DFT results

- TiNiRhSn (F-43m): r2SCAN volume per atom 14.9 Å³/atom
- Rb2LiSrCl5 (Cmc21): r2SCAN+rVV10 volume per atom 29.1 Å³/atom
- V₅NiPd₄ (P4/mmm): r2SCAN volume per atom 13.8 Å³/atom
- La₁₂Co₆Si (Im-3): r2SCAN volume per atom 27.3 Å³/atom
- Ca2PbSnS4 (P2/m): r2SCAN volume per atom 24.6 Å³/atom
- Ba2BiVO6 (Cmc21): r2SCAN volume per atom 18.9 Å³/atom
- Cr₂FeIr (Immm): r2SCAN volume per atom 13.3 Å³/atom
- Li₂MgPd₃O₈ (R-3m): r2SCAN volume per atom 10.9 Å³/atom
- V₃Cr₂Co (P4/mmm): r2SCAN volume per atom 12.3 Å³/atom
- RbCaCeBr₆ (P-31c): r2SCAN+U volume per atom 40.6 Å³/atom
- RbLa₂Cl₆ (C2/c): r2SCAN+rVV10 volume per atom 31.4 Å³/atom
- RuCu5Zn6 (Immm): r2SCAN volume per atom 12.7 Å³/atom
- VFe5 (P4/mmm): r2SCAN volume per atom 11.9 Å³/atom
- Y₅Ge₂Sb (I4/mcm): r2SCAN volume per atom 26.2 Å³/atom
- YAgS2 (Imma): r2SCAN volume per atom 22.1 Å³/atom
- In4Se3S (Pmn21): r2SCAN+rVV10 volume per atom 32.0 Å³/atom
- Hg3UTe2Cl6 (P21/c): r2SCAN+rVV10 volume per atom 30.5 Å³/atom
- SrTe2 (Pnma): r2SCAN+rVV10 volume per atom 33.0 Å³/atom
- Mo2Ru6B (Fm-3m): r2SCAN volume per atom 13.3 Å³/atom
- Cs₂RbMg₃H₉ (R-3m): r2SCAN volume per atom 16.1 Å³/atom
- AgRhF₆ (Fm-3m): r2SCAN volume per atom 18.3 Å³/atom
- Rb3AgNi2F9 (C2/m): r2SCAN+U volume per atom 14.5 Å³/atom
- Ti₄NbIr₅ (P4/mmm): r2SCAN volume per atom 15.1 Å³/atom
- Mg4NbPd5 (P4/mmm): r2SCAN volume per atom 15.7 Å³/atom
- Sr3Si5 (P-62m): r2SCAN volume per atom 25.4 Å³/atom
- SrInSn₄ (Immm): r2SCAN volume per atom 29.5 Å³/atom
- V₂MoPt (P4/mmm): r2SCAN volume per atom 14.5 Å³/atom
- Li₂Ni₂PdO₆ (C2/m): r2SCAN+U volume per atom 9.7 Å³/atom
- K₃Ac₂BiO₆ (C2/m): r2SCAN volume per atom 19.1 Å³/atom
- Zr₆FeS₂ (Pnnm): r2SCAN volume per atom 19.2 Å³/atom
- AgCu5F12 (P-1): r2SCAN+U volume per atom 12.0 Å³/atom
- Ca₃FeAlSi₃O₁₂ (Ia-3): r2SCAN+U volume per atom 10.7 Å³/atom